First-principles data

## gaseous [LiF]2, name: lithium fluoride dimer
ωB97X-D3(BJ) results
Li-Li distance: 2.228 Å
shortest Li-F distance: 1.730 Å